First-principles data

1. titanium incorporated on the aluminum sublattice at the Σ5 (210) symmetric tilt grain boundary about [001] in CsCl-type NiAl, number of solute atoms per unit GB area = 2.73 nm⁻²: r2SCAN minimum Ti-Ni distance 2.45 Å, minimum Ti-Al distance 2.87 Å, net atomic charge of the Ti solute from Bader analysis 1.37 e, solute-induced expansion normal to the boundary (relative to the clean boundary) 0.01 Å